| compound | case | method | remark | result |
|---|---|---|---|---|
| C-doped InP (F-43m, 6.25% of In sites substituted, 1.2×10²¹ cm⁻³) | periodic array of neutral dopants, at the undoped r2SCAN+rVV10 lattice, site symmetry 3m, no spin-orbit coupling | LAK on r2SCAN geometries | not checked against measurements; another form is close in energy, and other methods may prefer it; the valence band edge is ill-defined | doping-induced valence-band-edge shift ΔEv for the lowest split component (minority spin) -0.039 eV; spectral weight of the lowest VBM-derived level (minority spin) 55 %; energy of the second-lowest minority-spin VBM-derived level relative to the undoped VBM 0.231 eV; minority-spin spectral weight of the second-lowest level of the split valence band edge 17 % |
| 2H-WSe2 (P63/mmc) with P on 6.25% of the Se sites (2.0×10²¹ cm⁻³) | bulk layered crystal, periodic array of neutral dopants, at the undoped r2SCAN+rVV10 lattice, no spin-orbit coupling | r2SCAN on r2SCAN+rVV10 geometries | not checked against measurements | shift caused by doping in the lowest of the levels split from the top of the valence band -0.618 eV; spectral weight (SW) of the lowest of the levels split from the top of the valence band 21 %; doping-induced shift of the second-lowest VBM-derived level 0.344 eV; spectral weight w of the second-lowest-lying state split from the VB edge 77 % |
| P-doped 2H-MoTe2 (P63/mmc) with 2.08% of Te sites substituted (5.4×10²⁰ cm⁻³) | bulk layered structure, periodically repeated neutral impurities, r2SCAN+rVV10 lattice of the pure host, spin-orbit coupling not included | TASK on r2SCAN+rVV10 geometries | not checked against measurements; its carriers are neither clearly free nor bound; the valence band edge is ill-defined | doping-induced valence-band-edge shift ΔEv for the lowest split component (minority spin) -0.185 eV; spectral weight of the lowest VBM-derived level (minority spin) 53 %; energy of the second-lowest minority-spin VBM-derived level relative to the undoped VBM 0.353 eV; minority-spin spectral weight of the second-lowest level of the split valence band edge 45 % |
| 2H-WS2 (P63/mmc) with N on 2.08% of the S sites (7.7×10²⁰ cm⁻³) | bulk layered crystal, periodic array of neutral dopants, at the undoped r2SCAN+rVV10 lattice, no spin-orbit coupling | TASK on r2SCAN+rVV10 geometries | not checked against measurements | shift caused by doping in the lowest of the levels split from the top of the valence band -0.699 eV; spectral weight (SW) of the lowest of the levels split from the top of the valence band 14 %; doping-induced shift of the second-lowest VBM-derived level 0.186 eV; spectral weight w of the second-lowest-lying state split from the VB edge 82 % |
| 4H-SiC (space group P6₃mc) with 0.781% of the C atoms replaced by Sn (3.8×10²⁰ cm⁻³) | periodically repeated neutral dopants, h site coordinated by 4 Si, r2SCAN lattice constants of the pristine host, site symmetry 3m, no SOC | LAK on r2SCAN geometries | not checked against measurements; another form is close in energy, and other methods may prefer it | shift caused by doping in the lowest of the levels split from the top of the valence band -0.056 eV; spectral weight (SW) of the lowest of the levels split from the top of the valence band 86 %; doping-induced shift of the second-lowest VBM-derived level 1.022 eV; spectral weight w of the second-lowest-lying state split from the VB edge 8 % |
| In2O3 (Ia-3) doped on In sites at an atomic ratio W/(W + In) = 6.25% (1.9×10²¹ cm⁻³) | neutral dopant in a periodic supercell, site coordinated by 6 O, undoped r2SCAN lattice parameters, site symmetry 2, without SOC | r2SCAN | not checked against measurements; another form is close in energy, and other methods may prefer it | shift of the lowest majority-spin VBM-derived level upon doping -0.187 eV; share of the majority-spin VBM spectral weight carried by the lowest split level 41 %; ΔE on doping, 2nd-lowest split VBM level (majority spin) -0.091 eV; spectral weight of the second-lowest majority-spin level derived from the valence-band edge 43 % |
| β-Ga2O3 (C2/m) with Br on 5.56% of the O sites (3.2×10²¹ cm⁻³) | periodic array of neutral dopants, site beside 3 Ga (1 of them tetrahedral), at the undoped r2SCAN lattice, no spin-orbit coupling | r2SCAN | not checked against measurements; forms that distort the whole host were lower | shift caused by doping in the lowest of the levels split from the top of the valence band -0.388 eV; spectral weight (SW) of the lowest of the levels split from the top of the valence band 9 %; doping-induced shift of the second-lowest VBM-derived level -0.328 eV; spectral weight w of the second-lowest-lying state split from the VB edge 14 %; shift on doping of the third-lowest level into which the valence band edge splits 0.260 eV; spectral weight of the third-lowest level into which the valence band edge splits 63 % |
| 3C-SiC (space group F-43m) doped with 1.8×10²¹ cm⁻³ Sn occupying 3.7% of the Si sites | regularly spaced neutral dopants, constrained to the pristine r2SCAN cell, no SO coupling | LAK on r2SCAN geometries | not checked against measurements | shift caused by doping in the lowest of the levels split from the top of the valence band -0.512 eV; spectral weight (SW) of the lowest of the levels split from the top of the valence band 11 %; doping-induced shift of the second-lowest VBM-derived level 0.074 eV; spectral weight w of the second-lowest-lying state split from the VB edge 86 % |
| I-doped ZnO (P63mc, 6.25% of O sites substituted, 2.6×10²¹ cm⁻³) | regularly spaced neutral dopants, constrained to the pristine r2SCAN cell, no SO coupling | LAK on r2SCAN geometries | not checked against measurements | shift caused by doping in the lowest of the levels split from the top of the valence band -0.164 eV; spectral weight (SW) of the lowest of the levels split from the top of the valence band 12 %; doping-induced shift of the second-lowest VBM-derived level 0.107 eV; spectral weight w of the second-lowest-lying state split from the VB edge 64 % |
| heavily doped SiGe (F-43m) with 3.12% substitution of Ge by N ([N] = 7.3×10²⁰ cm⁻³) | ordered alloy phase, neutral dopant superlattice, r2SCAN cell parameters of the undoped host, 3m symmetry at the dopant, SOC excluded | HSE06 on r2SCAN geometries | not checked against measurements | doping-induced valence-band-edge shift ΔEv for the lowest split component (minority spin) -0.076 eV; spectral weight of the lowest VBM-derived level (minority spin) 60 %; energy of the second-lowest minority-spin VBM-derived level relative to the undoped VBM -0.018 eV; minority-spin spectral weight of the second-lowest level of the split valence band edge 28 % |
| V-doped 2H-MoSe2 (P63/mmc, 12.5% of Mo sites substituted, 2.0×10²¹ cm⁻³) | bulk layered structure, periodically repeated neutral impurities, r2SCAN+rVV10 lattice of the pure host, spin-orbit coupling not included | r2SCAN on r2SCAN+rVV10 geometries | not checked against measurements | doping-induced valence-band-edge shift ΔEv for the lowest split component (minority spin) -0.581 eV; spectral weight of the lowest VBM-derived level (minority spin) 14 %; energy of the second-lowest minority-spin VBM-derived level relative to the undoped VBM 0.293 eV; minority-spin spectral weight of the second-lowest level of the split valence band edge 85 % |
| Nb-doped InGaZnO4 (R3m, 25% of Zn sites substituted, 3.1×10²¹ cm⁻³) | crystal with separate Ga and Zn layers, neutral dopants in a periodic supercell, undoped r2SCAN lattice parameters, without SOC | LAK on r2SCAN geometries | not checked against measurements; the valence band edge is ill-defined | shift of the lowest majority-spin VBM-derived level upon doping -2.236 eV; share of the majority-spin VBM spectral weight carried by the lowest split level 8 %; ΔE on doping, 2nd-lowest split VBM level (majority spin) -1.113 eV; spectral weight of the second-lowest majority-spin level derived from the valence-band edge 15 %; shift on doping of the third-lowest level into which the valence band edge splits (majority spin) -0.952 eV; spectral weight of the third-lowest level into which the valence band edge splits (majority spin) 12 % |
| 3C-SiC (space group F-43m) doped with 1.8×10²¹ cm⁻³ Ga occupying 3.7% of the Si sites | regularly spaced neutral dopants, constrained to the pristine r2SCAN cell, no SO coupling | r2SCAN | not checked against measurements | shift caused by doping in the lowest of the levels split from the top of the valence band -0.403 eV; spectral weight (SW) of the lowest of the levels split from the top of the valence band 21 %; doping-induced shift of the second-lowest VBM-derived level 0.200 eV; spectral weight w of the second-lowest-lying state split from the VB edge 77 % |
| Se-doped InGaZnO4 (R3m, 2.78% of O sites substituted, 1.4×10²¹ cm⁻³) | crystal with Ga and Zn in separate layers, periodic array of neutral dopants, site beside 1 Ga and 3 Zn, at the undoped r2SCAN lattice, site symmetry m, no spin-orbit coupling | HSE06 on r2SCAN geometries | not checked against measurements; another form is close in energy, and other methods may prefer it; the valence band edge is ill-defined | shift caused by doping in the lowest of the levels split from the top of the valence band -0.210 eV; spectral weight (SW) of the lowest of the levels split from the top of the valence band 50 %; doping-induced shift of the second-lowest VBM-derived level 0.794 eV; spectral weight w of the second-lowest-lying state split from the VB edge 27 % |
| heavily Si-doped GaN (P6₃mc) at a doping level of 6.1×10²⁰ cm⁻³ (1.39% of Ga replaced) | regularly spaced neutral dopants, constrained to the pristine r2SCAN cell, no SO coupling | r2SCAN | not checked against measurements | shift caused by doping in the lowest of the levels split from the top of the valence band -0.359 eV; spectral weight (SW) of the lowest of the levels split from the top of the valence band 8 %; doping-induced shift of the second-lowest VBM-derived level -0.005 eV; spectral weight w of the second-lowest-lying state split from the VB edge 89 % |
| F-43m 3C-SiC with 0.926% Sb occupancy of the C site (4.5×10²⁰ cm⁻³) | regularly spaced neutral dopants, constrained to the pristine r2SCAN cell, no SO coupling | r2SCAN | not checked against measurements | shift caused by doping in the lowest of the levels split from the top of the valence band -0.154 eV; spectral weight (SW) of the lowest of the levels split from the top of the valence band 42 %; doping-induced shift of the second-lowest VBM-derived level 0.148 eV; spectral weight w of the second-lowest-lying state split from the VB edge 55 % |